Simulation summary

Cd3PbSn2Se4Te2 in C2; PET-OMat-S (machine-learned potential) (remark: doubtful: the cell and its end members may not have kept one structure); ΔE_mix vs. Immm Pb2SnSe2Te and Immm Cd2SnSe2Te 6.311 meV/atom